First-principles data

Formula & Symmetry & Case & Method & Vacuum work function [eV] \\
\hline
Li$_{2}$Mg & Cmcm & (100) face, 12.2 Å thick & PBE+D3(BJ) & 3.61 \\
heazlewoodite (nickel subsulphide) & - & (10$\bar{1}$1) face, 8.1 Å thick & r²SCAN & 4.67 \\
zirconium mononitride & - & (10-10) film, thickness ~8 Å, Hf replacing the outermost Zr atoms & GGA-PBE & 3.62 \\
BaZn2Sn2 & P4/nmm & (100) surface, 4.7 Å film & GGA-PBEsol & 3.46 \\